{"compound": "HfZr2TiO8", "space_group": "Pm", "system": "neutral hydrogen interstitial (H_i), 24 atoms per supercell", "method": "PBEsol", "max. displacement of host atoms [Å]": 0.244}
{"compound": "TlBiSeTe", "space_group": "R3m", "system": "(11-20) surface, 6.6 Å film", "method": "HSE06@PBE", "theoretical direct gap Eg,dir [eV]": 0.772}
{"compound": "B2 LiHg", "system": "neutral lithium-on-mercury antisite defect (Li_Hg), 32 atoms per supercell", "method": "r2SCAN", "N(E) within ~0.4 eV of EF [states/eV per atom]": 0.308}
{"compound": "Li2Te", "system": "(111) film, about 11 Å thick", "method": "PBE", "theoretical direct gap Eg,dir [eV]": 3.078}
{"compound": "Cd3Hg2SeTe4(100) slab", "space_group": "I-4m2", "system": "4.6 Å thick film", "method": "WC", "electron affinity [eV]": 3.56}
{"compound": "TaNbTc2(110) slab", "space_group": "Fm-3m", "system": "4.5 Å thick film", "method": "SevenNet-0 (machine-learned potential)", "surface formation energy [J m-2]": 1.82}
{"compound": "InGa3Al2P2As4", "space_group": "Pm", "method": "PET-MAD-S 1.6 (machine-learned potential)", "enthalpy of formation [eV/atom]": -0.51}
{"compound": "TaOs2Al", "space_group": "Fm-3m", "method": "PBE", "N(E) within ~0.4 eV of EF [states/eV per atom]": 0.068}